Simulation summary

Q: What does DFT (PBEsol) give for the $\mathrm{V_{P}}$–$\mathrm{Se_{P}}$ center in gallium phosphide (GaP) (at the global minimum of its migration energy profile) (remark: a rival form or path lies close; not checked against measurements)?
A: The relaxation volume (charge -2, Fermi level at the valence band top) is -7.5 Å³ and the relaxation volume (charge -2, Fermi level at the conduction band bottom) is -0.7 Å³.

Task: estimate the rev-vdW-DF2 result for NH$_{2}$NH on I-precovered Mo(321) (6.3 I/nm²) (slab area 1.11 × 10⁻¹⁴ cm² per cell) (remark: this method missed its lab check on clean surfaces).
Answer: formation energy (against NH3(g) and H2(g)) 0.32 eV and change in adsorption energy from the clean surface (positive if weaker) 0.67 eV

Task: estimate the r²SCAN on HSE06 geometries result for $\mathrm{Sr_{Al}}$ in aluminum nitride (AlN) (charge 0, spin 1/2, about Cs symmetry, nucleus: N with 3 Al at 1.90 to 1.93 Å and 1 Sr at 2.28 Å, with the most spin).
Answer: quadrupole coupling eQVzz/h of ¹⁴N 4.30 MHz and net spin on the atom (in its Voronoi cell) 0.687 electrons

Task: estimate the r²SCAN-D4/SMD//B3LYP-D4 result for the transformation of HOCl plus GeH(OH)(SiH$_{3}$)$_{2}$ into HCl plus GeH(OH)(SiH$_{3}$)(OSiH$_{3}$) under aqueous conditions (non-ionized species at 1 mol·L⁻¹ in pure water, solvent not modeled explicitly) (remark: checked against only a few measurements).
Answer: Gibbs energy of reaction at 25 °C -355.7 kJ/mol

Task: estimate the r²SCAN+rVV10 on r²SCAN geometries result for cleavage along a (111) plane doped with Pd at Ir sites in iridium (Ir) in Fm$\bar{3}$m (3.91 Pd atoms/nm² (1 per 4 primitive surface cells), charge-neutral supercell, cleaved between atomic layers 2.22 Å apart) (remark: not checked against measurements).
Answer: change in the rigid work of separation per Pd atom (from the pure crystal's) -0.50 eV, peak traction (in rigid separation, estimated at r2SCAN's peak opening) 41.6 GPa and relative change in the peak traction (from the pure crystal's, estimated at r2SCAN's peak opening) -7.7 %

Task: estimate the RPBE result for niobium carbide (NbC) in Fm$\bar{3}$m (tensile loading in the [111] direction, uniaxial stress state).
Answer: true tensile stress (at 1% tensile strain) 4.18 GPa, true tensile stress (at 2.5% tensile strain) 10.4 GPa, true tensile stress (at 5% tensile strain) 20.3 GPa, true tensile stress (at 7.5% tensile strain) 29.4 GPa and true tensile stress (at 10% tensile strain) 38.1 GPa

Q: What does r²SCAN on HSE06 geometries give for the $\mathrm{H_{i}}$–$\mathrm{W_{Hf}}$ center in monoclinic hafnium oxide (charge +1, spin 1, about C1 symmetry, nucleus: W with 7 O at 2.01 to 2.19 Å, part of the defect and with the most spin)?
A: The net spin on the atom (in its Voronoi cell) is 1.490 electrons.

Task: estimate the rev-vdW-DF2 result for solid Os(C11H18)(cod) (C11H18 has SMILES C=C(CC(C)=C([CH2-])C)[C-](C)C) (molecular solid in P21/c, primitive cell of 4 formula units, assumed to pack like the corresponding ruthenium compound).
Answer: mean Os-C bond length 2.245 Å, shortest intermolecular C-H contact 2.65 Å, shortest intermolecular H-H contact 2.11 Å and shortest intermolecular C-C contact 3.30 Å